First-principles data

Task: estimate the r2SCAN with half a core hole result for an O atom (neighbours Zn at 2.05 Å (which has 4 O), In at 2.17 Å (5 O), In at 2.19 Å (3 O), In at 2.30 Å (6 O); 2.94 Å from the defect) at an O vacancy (charge 0; the missing O was bonded to 2 In and 1 Zn; nearest metals In at 1.8 Å, Zn at 2.2 Å, In at 2.5 Å, Ga at 3.3 Å and In at 3.6 Å) in amorphous InGaZnO4 of low density (4.75 g/cm³) (1 eV broadening, energy scale calibrated to ZnO's measured peak) (remark: not checked against measurements; a learned potential made the glass; includes a lasting rearrangement of the glass).
Answer: cross section at the 1st of 4 maxima in the O K-edge NEXAFS spectrum 1.33 Mb, oxygen K-edge photoabsorption cross section at peak 2 of 4 0.68 Mb, O K-edge XANES intensity at the top of peak 3 of 4 (as a cross section) 0.89 Mb and σ_peak (O K-edge, peak 4 of 4) 0.60 Mb